Computed values

1. BeCoS₂ (R3m): r²SCAN shear modulus G 47 GPa, E-modulus 119 GPa
2. Be2(BO3)(NO3) (Ama2): r2SCAN+rVV10 shear modulus G 30.5 GPa, E-modulus 82.3 GPa
3. Mo3Os2SiC (Fd-3m): PBEsol shear modulus G 130 GPa, E-modulus 345 GPa
4. CoCrF7 (C2/m): r2SCAN+U+rVV10 shear modulus G 30 GPa, E-modulus 73 GPa
5. Lu2BeO4 (Fddd): r²SCAN shear modulus G 70 GPa, E-modulus 184 GPa
6. HfMoCo₅ZnGa₂ (C2/m): r²SCAN shear modulus G 87 GPa, E-modulus 224 GPa
7. Na4Cd2Bi2O (I4/mmm): r2SCAN+rVV10 shear modulus G 21 GPa, E-modulus 51 GPa
8. zinc-blende SnGe: r²SCAN shear modulus G 36 GPa, E-modulus 88 GPa
9. HgGaTeSeI (Cm): r2SCAN+rVV10 shear modulus G 12 GPa, E-modulus 30 GPa
10. Y₅Mo₂O₁₂ (C2/m): r2SCAN+rVV10 shear modulus G 79 GPa, E-modulus 206 GPa
11. MnFeIn₂O₆ (Pnma): r2SCAN+U shear modulus G 74 GPa, E-modulus 197 GPa
12. Ba₃Fe₂Sc₂GePO₅ (I4mm): r²SCAN shear modulus G 52 GPa, E-modulus 130 GPa
13. Mn₂Pd₄As (P4̄m2): r²SCAN shear modulus G 41 GPa, E-modulus 112 GPa
14. Ti7Si (Im-3m): r²SCAN shear modulus G 45 GPa, E-modulus 119 GPa
15. ZrTi₃Mn₄Fe₄ (P4̄m2): r²SCAN shear modulus G 79 GPa, E-modulus 194 GPa
16. Bi2Mg8Te5 (I-4m2): r2SCAN+rVV10 shear modulus G 15 GPa, E-modulus 39 GPa